[DFT (PBEsol)] hexagonal Cu3 Ni3 Sn2 in No. 187: average DOS within approximately ±0.4 eV of the Fermi level = 0.522 states/eV per atom